{"formula": "SnSi6", "sg": "No. 12", "case": "neutral V_Si (site 3 of 6), cell size N_atoms = 42", "xc": "r2SCAN", "computed ε(lowest unoccupied) − ε(highest occupied) [eV]": 0.000}
{"formula": "La2TaN3O", "sg": "No. 71", "xc": "LDA", "computed lowest direct band-gap energy E_dir [eV]": 0.194}
{"formula": "Pt2B", "sg": "No. 194", "case": "Cl_B, 1 of 8 replaced", "xc": "MS-PBEl", "density of states within about 0.4 eV of the Fermi energy [states/eV per atom]": 0.451}
{"formula": "ordered Sn0.75Ge0.25S0.75Se1.25", "sg": "No. 6", "case": "In_Sn (next to 2 S and 4 Se), 1 of 6 replaced", "xc": "HSE06+D3(BJ)", "computed maximum gap around the Fermi energy [eV]": 0.843, "computed ε(lowest unoccupied) − ε(highest occupied) [eV]": 0.000}
{"formula": "YInO3", "sg": "P63cm", "case": "Nb substituting for In, 1 in 6", "xc": "SevenNet-0 (machine-learned potential)", "substitution energy [eV]": -1.51}
{"formula": "K2SnBr4", "sg": "C2/m", "case": "(110) surface, 8.1 Å film", "xc": "HSE06", "CBM depth below vacuum [eV]": 2.47}
{"formula": "Hf3Zr3CN3", "sg": "No. 1", "xc": "HLE17", "density of states within about 0.4 eV of the Fermi energy [states/eV per atom]": 0.587}
{"formula": "β-V2O5", "xc": "rev-vdW-DF2", "formation enthalpy [eV atom⁻¹]": -2.44, "experimental value": "V2O5 (Pmmn): formation enthalpy = -373 kcal/mol, or -2.31 eV/atom (298 K)"}